Calculated properties

Q: What does ωB97M-V/SMD//B3LYP-D4 give for NH<sub>4</sub>⁺-assisted cleavage by F⁻ of the Ge–Si bond in a GeH<sub>2</sub>(OH)-SiH<sub>3</sub> cluster representing SiGe in water (+3 explicit H2O, [preassociated etchant] = 1 M, direct path, no adduct, not the lowest found) (remark: this method missed its lab check; rough, as a constrained structure stands in for a saddle; ωB97M-V's barriers for Ge and SiGe are far above those from measured etch rates)?
A: The Δ‡G at 25 °C (greatest increase from the reactants or any preceding local minimum) is 138.1 kJ/mol.

Task: estimate the HSE06 on r2SCAN geometries result for an O atom (bonded to 2 In, 1 Ga and 1 Zn; 3.04 Å from the defect) at an O vacancy (charge 0; the missing O was bonded to 1 In, 1 Ga and 1 Zn; nearest metals Ga at 1.7 Å, Zn at 1.9 Å, In at 2.4 Å, Zn at 3.0 Å and Zn at 3.5 Å) in non-crystalline In–Ga–Zn oxide with [In]:[Ga]:[Zn] = 4:2:3 (remark: such values missed their lab check; a learned potential made the glass).
Answer: ¹⁷O C_Q 2.92 MHz

Task: estimate the PBEsol on HSE06 geometries result for Sc at the Al position adjacent to a missing Al atom in wurtzite aluminum nitride in P6<sub>3</sub>mc, #186 (charge 0, spin 3/2, about Cs symmetry, nucleus: Sc with 4 N at 2.00 to 2.11 Å, part of the defect, 4.44 Å from the atom with the most spin).
Answer: Voronoi spin population of the atom 0.005 electrons

Q: What does r2SCAN molecular dynamics give for the recoil ejection of TiCl from the surface of Cl-modified TiN(100) (8.4 Cl nm⁻² added to the bare surface) (0.71 nm² cell, 0 K, one simulation of a 10.87 eV kick along the outward normal to the whole TiCl unit, which is anchored by 5 Ti-N bonds and whose Ti sits 2.21 Å below the top atom)?
A: The potential energy gain after 224.99 fs is 7.67 eV.

Q: What does HSE06 on r2SCAN geometries give for an In atom (bonded to 6 O; 3.36 Å from the defect) at an O vacancy holding one H (charge -1; as H on metal; the missing O was bonded to 4 In; nearest metals In at 2.0 Å, In at 2.0 Å, In at 2.5 Å, In at 2.5 Å and Zn at 3.4 Å) in non-crystalline In–Ga–Zn oxide with [In]:[Ga]:[Zn] = 10:1:1 (remark: such values missed their lab check, which had only other elements; a learned potential made the glass; it may ionize in a larger cell; metals trap two of the electrons, and in HSE06 such forms are almost never as stable as charge +1)?
A: The ¹¹⁵In quadrupole coupling C_Q (eQV_zz/h) is -190 MHz.

Task: estimate the HSE06 result for N at the O site near the SiO<sub>2</sub>-on-GaN polar-face interfaces (SiO<sub>2</sub>/GaN interface #1 (Ga-polar, (0001)), 1.3 Å on the amorphous SiO<sub>2</sub> side, bonded to 1Ga+1Si) (remark: one site in one model; a metastable level; includes a wider rearrangement of the stack; this method missed its lab check; includes rebonding).
Answer: vertical charge transition level above the GaN VBM (charge +2 → +1) 3.13 eV, relaxation energy after the vertical transition from charge +2 to +1 2.30 eV and mass-weighted displacement ΔQ between charge states +2 and +1 18.6 amu^½ Å

Task: estimate the HSE06 on r2SCAN geometries result for an H atom (of a hydroxyl; nearest O at 1.007 and 1.60 Å; its O has Zn at 1.99 Å (which has 4 O), Zn at 2.03 Å (4 O), Zn at 2.10 Å (4 O)) at interstitial H (charge -1; as a hydroxyl; nearest metals Zn at 2.4 Å, Zn at 2.4 Å, Zn at 2.5 Å, Zn at 2.6 Å and Ga at 2.7 Å) in amorphous Ga-Zn oxide (Ga:Zn = 1:1) (remark: such values missed their lab check, which had only other elements; a learned potential made the glass; metals trap two of the electrons; includes a lasting rearrangement of the glass).
Answer: ²H NMR quadrupolar coupling parameter C_Q 0.174 MHz and quadrupolar asymmetry 0.00

Q: What does ωB97M-V/SMD//B3LYP-D4 give for the third transition state for Si–O bond cleavage in Si(OH)<sub>2</sub>F-OSi(OH)<sub>3</sub> (SiO<sub>2</sub> cluster model) by H<sub>3</sub>PO<sub>4</sub> in water (4 further explicit waters, etchant at 1 mol/L, associative path; at this point: Si-O breaks)?
A: The Wiberg bond order between the central Si and the leaving O is 0.24, the intrinsic atomic orbital partial charge on the central silicon atom is 1.96 e and the intrinsic atomic orbital (IAO) charge of the departing oxygen is -0.88 e.

Q: What does r2SCAN with a full core hole give for an O atom (neighbours Zn at 1.94 Å (which has 5 O), Zn at 1.98 Å (5 O), Zn at 2.01 Å (4 O), In at 2.26 Å (6 O)) in amorphous ternary oxide containing indium and zinc in a mole ratio of 1 to 5 (pristine structure from quench run 2, 1 eV line broadening, absolute energy scale set by the measured peak of ZnO) (remark: such values missed their lab check; a learned potential made the glass)?
A: The E<sub>onset</sub> (O K-edge, σ = 0.25 Mb) is 531.89 eV, the intensity-weighted mean energy of the O K-edge absorption (528–548 eV) is 538.45 eV, the position of the 1st of 2 absorption peaks at the O K edge is 534.2 eV and the energy of the 2nd of 2 maxima in the oxygen K-edge X-ray absorption spectrum is 537.5 eV.

Task: estimate the DD-r2SCAN result for Mn on Ga's site next to Sn on Ga's site in wurtzite GaN in P63mc (net spin 3 μB at charge +2 and 4 μB at charge +1) (remark: the pair isn't bound at some charges; such values missed their lab check).
Answer: Franck–Condon shift d<sub>FC</sub> in charge state +2, from the geometry of charge state +1 0.57 eV, electron–phonon coupling strength (Huang–Rhys factor) in charge state +2, from the geometry of charge state +1 11, effective phonon energy at charge +2, +2/+1 configuration coordinate 44 meV, Franck–Condon shift d<sub>FC</sub> in charge state +1, from the geometry of charge state +2 0.70 eV, electron–phonon coupling strength (Huang–Rhys factor) in charge state +1, from the geometry of charge state +2 13 and effective phonon energy at charge +1, +2/+1 configuration coordinate 47 meV

Task: estimate the PBEsol on r2SCAN geometries result for Ti_i in amorphous Al<sub>3</sub>O<sub>3</sub>N (average of the lowest-energy sites of the cells) (remark: not checked against measurements; a learned potential made the glass; charge or spin leaves the guest in some cells; an electronic state is unsure).
Answer: ε(+1/+2) − E<sub>v</sub> 2.48 eV

Task: estimate the r2SCAN+rVV10 result for the reaction Si-H* + SiH3(NMe2) → Si-SiH3* + HNMe2 (ligand exchange on a hydrogen-ended surface) on H-terminated Si(100)-(2×1) with one H per dimer atom (1.18 nm² supercell) (remark: not checked against measurements).
Answer: activation energy from the adsorbed state 0.91 eV, transition state energy E<sub>TS</sub> referenced to the non-interacting reactants 0.54 eV, E(TS) − E(adsorbed products) 0.73 eV and overall kinetic barrier (largest E<sub>later</sub> − E<sub>earlier</sub> over all pairs of states, counting desorption) 0.91 eV

Q: What does r2SCAN+rVV10 give for the etch step (*N)2(*NH)SiCl + HF(g) + HF(g) → (*N)2SiClF + *NH2 + HF(g) (HF breaking the Si-N back bond (to *NH), with a second HF as the proton's relay) on β-Si3N4(0001) with 6.0 Cl and 6.0 NH per nm² (1.50 nm² cell) (remark: not checked against measurements; the path runs on past a lower adduct)?
A: The relative energy of the separated products (separated reactants = 0) is 1.29 eV, the energy change on forming the adsorbed products from the separated reactants is 0.98 eV and the E<sub>des</sub> of the gaseous product is 0.32 eV.

Task: estimate the LDA on r2SCAN+rVV10 geometries result for an unsupported 6-cation-layer ZrO<sub>2</sub> (001) slab cleaved from the monoclinic P21/c phase (2×1, bare, 1 La for Zr and 1 interstitial H per cell (54 Å²), dopants in the topmost cation layer) (remark: the same calculation in r2SCAN+rVV10 missed its lab check).
Answer: seg. energy w.r.t. mid-film (negative means favorable) -1.999 eV per La

Task: estimate the PBEsol result for the band of the rock of CH3 bonded to Si (mixed with the antisymmetric Si-C stretch of CH3 bonded to Si; motion of the slab's own bonds; the 3rd highest in wavenumber of 3 such; 9 modes per cell) on SiO<sub>2</sub>(101) (α-cristobalite) terminated by 2.4 OH and 2.4 trimethylsilyloxy groups per nm² (cell area 1.6 nm²) (remark: not checked against measurements; one of several forms of this termination; less sure, as it couples to atoms that were held).
Answer: I<sub>IR</sub> per cell (E ⊥ surface) 2.1 km/mol

Q: What does RPBE give for Pd at the coincidence interface of Rh(111) with Ti-terminated TiN(111) (one solute atom per 1.00 nm², matched at 16:13 surface cells, rotated by 13.9°, TiN strained by -0.4% and -0.4%) (remark: not checked against measurements; an idealized interface, with no sites tried inside the TiN)?
A: The E<sub>seg</sub>,min (from a bulk Rh substitutional site, negative if bound) is -0.15 eV.

Task: estimate the r2SCAN ΔSCF on r2SCAN+rVV10 geometries result for a Cl atom (in Cl4Mo; bonded to Mo; Cl-Mo 2.25 Å) of the adsorbed product of the step MoCl5 → MoCl4* + Cl* on bare Au(111) (coverage 0.86 per nm²) (remark: its lab check passed, but had no case like this; the real surface's full reconstruction is left out; the product may have lower forms).
Answer: Cl 2p3/2 core-level binding energy (CLBE, Fermi-level reference, aligned to one measured peak) 197.63 eV

Task: estimate the optB88-vdW//rev-vdW-DF2 result for N2 adsorbed on Ru(0001) precovered with 1.3 dmpd per nm² (1.59 nm² cell, dmpd: 2,4-dimethylpentadienyl) (remark: the same calculation in rev-vdW-DF2 missed its lab check on clean surfaces; the clean surface's cell may differ in width).
Answer: change in adsorption energy relative to the clean surface (positive = weaker binding) 0.00 eV

Q: What does r2SCAN give for amorphous Ir<sub>45</sub>Ta<sub>55</sub> with one Ir atom replaced by Pt (avg. over sites) (remark: this method missed its lab check; a learned potential made the glass; only 2 sites gave a value; sites were chosen for an easy hop of the host's atom)?
A: The vacancy-hop activation energy relative to Ir self-diffusion (migration barrier difference minus binding energy) is -0.16 eV.

Task: estimate the r2SCAN-D4/SMD//B3LYP-D4 with no outer waters result for the electrochemical reduction of [GeCl(OH)<sub>4</sub>]⁻(aq) to [GeCl(OH)<sub>2</sub>]⁻(aq) + 2 H<sub>2</sub>O by 2 e⁻ and 2 H⁺ (remark: the same calculation in ωB97M-V/SMD missed its lab check; the method's mean absolute error on like measurements is 0.26 V).
Answer: standard electrode potential vs SHE -0.23 V

Task: estimate the rev-vdW-DF2 result for solid Fe(C10H14O2)(CO)3 (C10H14O2 has SMILES CC(=O)OC1=CCC(C)(C)C=C1) (molecular crystal, space group P21/c, Z = 4 in the primitive cell) (remark: this method missed its lab check on differences between like compounds; this functional's sublimation energies depend on the pseudopotentials).
Answer: electronic sublimation energy (no vibrational corrections) 106.2 kJ/mol, sublimation enthalpy at 298 K, estimated as the static lattice energy magnitude minus 2RT 101.2 kJ/mol, cohesive energy of the crystal relative to unrelaxed molecules 108.4 kJ/mol and conformational energy change from the in-crystal to the relaxed gas-phase geometry -2.2 kJ/mol

Task: estimate the r2SCAN result for a vanadium interstitial defect in tetragonal rutile stannic oxide (ground-state configuration along the migration path) (remark: not checked against measurements).
Answer: relaxation volume in charge state +3 with the Fermi level at the valence band maximum 10.3 Å³ and ΔV<sub>rel</sub> (q = +3, E<sub>F</sub> = E<sub>C</sub>) 36.0 Å³

Task: estimate the r2SCAN result for a-HfO<sub>2</sub>/a-In<sub>3</sub>GaZn<sub>2</sub>O<sub>8</sub> interface with a nearby oxygen vacancy (2.0 Å into the amorphous In3GaZn2O8 from interface 2, total charge 0, reaction: the O vacancy + H2 → 2 H on its cations) (remark: one path at one site in one model; only one step of a longer route, starting from an intermediate; only H's modes are counted; not checked against measurements).
Answer: change in forward barrier height due to zero-point energy, for hydrogen -0.084 eV, zero-point energy correction to the forward activation energy, with deuterium -0.059 eV, ΔZPE of the reverse barrier with hydrogen -0.084 eV and ΔE<sub>ZPE</sub>,rev (D) -0.059 eV

Task: estimate the HSE06 result for V_Ga near the interface of pseudomorphic Al<sub>0.5</sub>Ga<sub>0.5</sub>N on GaN(0001) (1.6 Å into Al<sub>0.5</sub>Ga<sub>0.5</sub>N off interface 1, where GaN presents its Ga face (0001) to Al<sub>0.5</sub>Ga<sub>0.5</sub>N, 4×N coordination) (remark: one site in one model; a metastable level; the defect moves or rebonds away from this site; a broken-symmetry spin state; this method missed its lab check).
Answer: +2/+1 CTL relative to the GaN VBM 0.61 eV, distance below the GaN CBM of the Fermi level at which charge states +2 and +1 have equal formation energy 2.60 eV, +2/+1 CTL relative to the Al<sub>0.5</sub>Ga<sub>0.5</sub>N VBM 0.93 eV and distance below the Al<sub>0.5</sub>Ga<sub>0.5</sub>N CBM of the Fermi level at which charge states +2 and +1 have equal formation energy 3.21 eV

Q: What does r2SCAN+rVV10 give for the reaction O(surface) + 2 HBr(g) → 2 Br(surface) + H2O(g) on pristine rutile GeO<sub>2</sub>(110) after substitution of 2 Br for each of 0.9 O/nm² (1.07 nm² surface cell) (remark: not checked against measurements; sensitive to the slab's thickness)?
A: The coverage-averaged reaction energy, 0 → this coverage is -1.32 eV.

Task: estimate the r2SCAN result for a Zn atom (bonded to 4 O; 3.45 Å from the defect) at interstitial H (charge -1; as a hydroxyl; nearest metals Zn at 2.3 Å, Zn at 2.4 Å, Zn at 2.5 Å, Zn at 2.5 Å and Zn at 2.5 Å) in amorphous In-Zn oxide (In:Zn = 1:3) (remark: not checked against measurements; a learned potential made the glass; it may ionize in a larger cell; metals trap two of the electrons, and in HSE06 such forms are almost never as stable as charge +1; without the cell's charged background, about 0.2 eV higher per unit of positive charge; with the core hole its sign may differ).
Answer: initial-state Zn 1s core-level binding energy shift relative to the Zn average in the defect-free film -0.12 eV and initial-state zinc 1s core-electron binding energy minus that of the same atom without the defect 0.06 eV

Task: estimate the rev-vdW-DF2 result for a bilayer of BiTeCl (Cl-Bi-Te from the bottom) on BiTeCl (Te-Bi-Cl from the bottom) in AbC BcA stacking (stacking listed bottom to top, anions in uppercase) (remark: not checked against measurements; sensitive to the choice of valence shells).
Answer: ΔE relative to AbC AbC stacking -5.61 meV per unit cell and spacing of the atomic planes bounding the van der Waals gap 2.673 angstrom

Q: What does PBEsol on HSE06 geometries give for N at the O position adjacent to Zr at the La position in hexagonal lanthana in P-3m1, #164 (charge +1, spin 1/2, on the O site with 6 La at a mean 2.73 Å, about C1 symmetry, nucleus: La with 7 O at 2.35 to 2.79 Å, 4.85 Å from the atom with the most spin) (remark: this charge is never the stable one)?
A: The Voronoi spin population of the atom is 0.003 electrons.

Q: What does rev-vdW-DF2 give for an ordered monolayer of the amine C4H11N (R-NH2 → RNH2*, R = butyl) on bare Cu2O(111) (4.84 molecules per nm², 3 per cell) (remark: this kind of calculation missed its lab check; such tilts were far too large; a non-stoichiometric surface may be more stable; not every molecule is bonded to the surface; includes a rearrangement of the surface)?
A: The average cant angle of the tails, measured from the surface normal is 27.3 deg.

Q: What does r2SCAN+rVV10 give for the reaction W-O + H2 → W-H + H-O of one molecule with one W-O bond in WO<sub>3</sub> with an amorphous structure (for one representative 2.02 Å W–O bond, attacked W coordinated by 5 O, leaving O by 2 W, W–O–W angle 170°) (remark: not checked against measurements; a learned potential made the glass; its cells are open ones, with large voids; the search is unsure in glasses with a metal)?
A: The reactant complex energy with respect to the isolated molecule and the empty glass is -0.12 eV.

Task: estimate the r2SCAN+rVV10 result for Hf(NEtMe)4 adsorbed on Si0.5Ge0.5(100), with OH on each dimer's Si and H on its Ge, on alternate sides of the row (associative (non-dissociative) adsorption at 0.41 nm⁻²) (remark: one random arrangement of the alloy; at best metastable, as a reacted form is lower in r2SCAN+rVV10).
Answer: surface deformation energy 0.26 eV, adsorbate strain energy (distortion/interaction analysis) 0.41 eV, E<sub>int</sub> between the deformed adsorbate and surface -1.73 eV and change in nonlocal dispersion energy on adsorption -0.72 eV

Q: What does HSE06 give for vanadium (V, which isn't a vacancy) on Zr's site in monoclinic ZrO2 in P21/c (charge +2, spin 1/2, about C1 symmetry, nucleus: Zr with 7 O at 2.01 to 2.32 Å, 2.15 Å from the atom with the most spin) (remark: hardly checked against measurements for such a metal; a lower, rearranged state exists; the isotropic part is numerically unsure by about 3 MHz; the isotropic part lacks core polarization)?
A: The isotropic component of the ⁹¹Zr hyperfine tensor is 12.0 MHz.